Simulation summary

Formula & Symmetry & System & Method & Length of lattice vector a [Å] & Cell length b [Å] & Lattice constant c [Å] & Mean distance between the dopant and its 4 nearest neighbours [Å] & Change in average atomic volume [%] \\
\hline
In6P5As & C222, orthorhombic & Zn substitutional on In (next to 1 As and 3 P), 1 of 12 replaced & r²SCAN & 5.884 & 17.74 & 5.894 & 2.418 & -2.147 \\